DFT results

At the r2SCAN level, ErS$_{2}$ [P4/nmm, #129] shows a lightness in the CIE L*a*b* color space of 74, a CIE a* of 5, a color parameter b* of 45 and a CIELAB chroma C* of 46.
According to r2SCAN, Co$_{4}$Rh$_{3}$ [I4/mmm, #139] has a lightness in the CIE L*a*b* color space of 86, a CIE a* of 1, a color parameter b* of 2 and a CIELAB chroma C* of 2.
At the r2SCAN level, Ba$_{2}$Zn$_{3}$In$_{4}$Ge [P$\bar{4}$m2, #115] shows a lightness in the CIE L*a*b* color space of 79, a CIE a* of 3, a color parameter b* of -2 and a CIELAB chroma C* of 3.
According to r2SCAN, Nb$_{3}$NiSi$_{3}$ [C2/m, #12] has a lightness in the CIE L*a*b* color space of 76, a CIE a* of 1, a color parameter b* of 3 and a CIELAB chroma C* of 3.
According to r2SCAN, Mg4ZnIn3 [P4/mmm] has a lightness in the CIE L*a*b* color space of 93, a CIE a* of -3, a color parameter b* of 0.00 and a CIELAB chroma C* of 3.
According to r2SCAN, Nb$_{14}$MoIn [P4/mmm, #123] has a lightness in the CIE L*a*b* color space of 82, a CIE a* of 4, a color parameter b* of 5 and a CIELAB chroma C* of 6.
At the r2SCAN+rVV10 level, In$_{2}$TaNb$_{2}$S$_{6}$ [R32, #155] shows a lightness in the CIE L*a*b* color space of 66, a CIE a* of 0.00, a color parameter b* of -8 and a CIELAB chroma C* of 8.
According to r2SCAN, orthorhombic CuCaBaSi3 [Fmmm] has a lightness in the CIE L*a*b* color space of 69, a CIE a* of -2, a color parameter b* of -2 and a CIELAB chroma C* of 3.
According to r2SCAN, Pd$_{5}$Al$_{2}$Si [Pbam, #55] has a lightness in the CIE L*a*b* color space of 77, a CIE a* of -1, a color parameter b* of 3 and a CIELAB chroma C* of 4.
At the r2SCAN level, Y3PdZn3Si2 [P-62m] shows a lightness in the CIE L*a*b* color space of 74, a CIE a* of 3, a color parameter b* of -2 and a CIELAB chroma C* of 3.
At the r2SCAN level, anilite Cu$_{7}$S$_{4}$ shows a lightness in the CIE L*a*b* color space of 61, a CIE a* of 0.00, a color parameter b* of -6 and a CIELAB chroma C* of 6.
According to r2SCAN, Ti$_{2}$AlB$_{6}$ [P6/mmm, #191] has a lightness in the CIE L*a*b* color space of 77, a CIE a* of 0.00, a color parameter b* of 0.00 and a CIELAB chroma C* of 0.00.
At the r2SCAN level, La6Ag5Al [Cmmm] shows a lightness in the CIE L*a*b* color space of 78, a CIE a* of 1, a color parameter b* of 3 and a CIELAB chroma C* of 3.
At the r2SCAN level, Cu$_{4}$Au$_{3}$Zn$_{4}$ [Immm, #71] shows a lightness in the CIE L*a*b* color space of 85, a CIE a* of 0.00, a color parameter b* of 8 and a CIELAB chroma C* of 8.
According to r2SCAN, Hf$_{2}$PdSb [P2$_{1}$/m, #11] has a lightness in the CIE L*a*b* color space of 71, a CIE a* of 2, a color parameter b* of 1 and a CIELAB chroma C* of 2.
According to r2SCAN, ThCr$_{2}$Si$_{2}$ [I4/mmm, #139] has a lightness in the CIE L*a*b* color space of 76, a CIE a* of 1, a color parameter b* of 0.00 and a CIELAB chroma C* of 1.
According to r2SCAN, Ti$_{2}$MoMn [P4/mmm, #123] has a lightness in the CIE L*a*b* color space of 80, a CIE a* of 1, a color parameter b* of 6 and a CIELAB chroma C* of 6.
According to r2SCAN, YSc2HfRh4 [R-3m] has a lightness in the CIE L*a*b* color space of 71, a CIE a* of 7, a color parameter b* of 11 and a CIELAB chroma C* of 13.
According to r2SCAN, Ta3Ga2C [P4132] has a lightness in the CIE L*a*b* color space of 79, a CIE a* of 1, a color parameter b* of 6 and a CIELAB chroma C* of 6.
At the r2SCAN level, Sc$_{6}$Ru$_{5}$As [Immm, #71] shows a lightness in the CIE L*a*b* color space of 73, a CIE a* of 0.00, a color parameter b* of 3 and a CIELAB chroma C* of 3.
At the r2SCAN level, ErGa$_{6}$ [P4/nbm, #125] shows a lightness in the CIE L*a*b* color space of 85, a CIE a* of 2, a color parameter b* of -2 and a CIELAB chroma C* of 3.
At the r2SCAN level, Sr$_{3}$Rh$_{8}$B$_{6}$ [Fmmm, #69] shows a lightness in the CIE L*a*b* color space of 73, a CIE a* of 0.00, a color parameter b* of 4 and a CIELAB chroma C* of 4.
At the r2SCAN level, Sc$_{2}$ZrN$_{3}$ [Immm, #71] shows a lightness in the CIE L*a*b* color space of 37, a CIE a* of 54, a color parameter b* of -21 and a CIELAB chroma C* of 58.
At the r2SCAN level, TiCoCuIn [F$\bar{4}$3m, #216] shows a lightness in the CIE L*a*b* color space of 72, a CIE a* of -1, a color parameter b* of 1 and a CIELAB chroma C* of 1.